DFT results

Task: estimate the PET-OMat-S (machine-learned potential) result for Ni5AlAs in P4/mmm, No. 123.
Answer: lowest zone-center optical phonon frequency (negative if imaginary) 151.9 cm-1

Q: What does DFT-PBEsol give for Hf5Zn in P4/mmm, No. 123?
A: The lowest zone-center optical phonon frequency (negative if imaginary) is 57.31 cm-1.

Task: estimate the PET-OMat-S (machine-learned potential) result for SnV2Te4 in C2/m, No. 12.
Answer: lowest zone-center optical phonon frequency (negative if imaginary) 48.84 cm-1

Q: What does DFT-PBEsol give for MgPbSnS3 in P3m1, No. 156?
A: The lowest zone-center optical phonon frequency (negative if imaginary) is 56.38 cm-1.

Task: estimate the MACE-MPA-0 (machine-learned potential) result for Mg2HgSnSe4 in Pmm2, No. 25.
Answer: lowest zone-center optical phonon frequency (negative if imaginary) 15.68 cm-1

Q: What does DFT-HSE06 give for PtCu3Al4 in Im-3m, No. 229?
A: The lowest zone-center optical phonon frequency (negative if imaginary) is 47.45 cm-1.

Q: What does PET-OMat-S (machine-learned potential) give for Mn5CuGa4 in P4/mmm?
A: The lowest zone-center optical phonon frequency (negative if imaginary) is 64.49 cm-1.

Q: What does GFN1-xTB (tight binding) give for ordered AlAs0.8Sb0.2 in Imm2, No. 44?
A: The lowest zone-center optical phonon frequency (negative if imaginary) is -26.15 cm-1.

Task: estimate the PET-OMat-S (machine-learned potential) result for Ca2PH in P4/nmm, No. 129.
Answer: lowest zone-center optical phonon frequency (negative if imaginary) 88.40 cm-1

Task: estimate the PET-OMat-S (machine-learned potential) result for PdAg3Au3In5 in P3m1.
Answer: lowest zone-center optical phonon frequency (negative if imaginary) -28.11 cm-1

Task: estimate the PBEsol+D3(BJ) result for β-Mg2Si (uniaxially strained by +2.4% along [111]).
Answer: lowest zone-center optical phonon frequency (negative if imaginary) 276.6 cm-1

Task: estimate the DFT-PBEsol result for LiAlTiSe4 in I-4, No. 82.
Answer: lowest zone-center optical phonon frequency (negative if imaginary) 54.66 cm-1, absorption edge at α = 10 μm⁻¹ 1.935 eV, optical reflectivity at a wavelength of 589 nm 33.14 %, refractive index at a wavelength of 589 nm 3.503, Im(ñ) at 589 nm 0.824 and refractive index at a wavelength of 193 nm 1.907

Q: What does DFT-PBEsol give for InSbCl6 in C2/m, No. 12?
A: The lowest zone-center optical phonon frequency (negative if imaginary) is -61.40 cm-1.

Q: What does DFT-PBEsol give for BaMg2Si2O7 in C2/c, No. 15 (biaxial ε∥ = +4.5%, (001) plane)?
A: The lowest zone-center optical phonon frequency (negative if imaginary) is 33.68 cm-1.

Q: What does PET-OMAD-S (machine-learned potential) give for ScAuGa in P-62m, No. 189?
A: The lowest zone-center optical phonon frequency (negative if imaginary) is 74.61 cm-1.

Task: estimate the EAM (force field) result for Pt5Ni4 in C2/m, No. 12.
Answer: lowest zone-center optical phonon frequency (negative if imaginary) 61.76 cm-1

Task: estimate the SevenNet-l3i5 (machine-learned potential) result for ordered Mg3Ga0.5Al0.5 in P4/mmm, No. 123.
Answer: lowest zone-center optical phonon frequency (negative if imaginary) 78.01 cm-1

Q: What does DFT-r2SCAN give for Ti4N2O5 in I4cm, No. 108 (using the Zr4N2O5 cell parameters)?
A: The lowest zone-center optical phonon frequency (negative if imaginary) is -88.46 cm-1.

Q: What does DFT-PBEsol give for Ce2MnIr4As3 in P-4m2, No. 115 (remark: not the ground state)?
A: The lowest zone-center optical phonon frequency (negative if imaginary) is 61.17 cm-1.

Task: estimate the MACE-MPA-0 (machine-learned potential) result for Ti4Nb4W4CoCu3 in P-43m.
Answer: lowest zone-center optical phonon frequency (negative if imaginary) 94.55 cm-1

Task: estimate the PET-OMat-S (machine-learned potential) result for CrMo2SiN2 in P4mm, No. 99.
Answer: lowest zone-center optical phonon frequency (negative if imaginary) -46.54 cm-1

Task: estimate the DFT-PBEsol result for Ba2MgUO6 in Fm-3m (+1% biaxial strain in the (111) plane).
Answer: lowest zone-center optical phonon frequency (negative if imaginary) -77.42 cm-1, relative permittivity εr (electronic contribution, averaged over directions) 4.405, directionally averaged long-wavelength refractive index 2.099 and ne − no -0.004

Q: What does SevenNet-0 (machine-learned potential) give for Nb2Ta4Mo3 in P-3m1, No. 164?
A: The lowest zone-center optical phonon frequency (negative if imaginary) is 56.48 cm-1.

Q: What does DFT-PBEsol give for YGa2AlN4 in I-4, No. 82?
A: The lowest zone-center optical phonon frequency (negative if imaginary) is 185.8 cm-1, the relative permittivity εr (electronic contribution, averaged over directions) is 6.215, the directionally averaged long-wavelength refractive index is 2.493 and the ne − no is 0.025.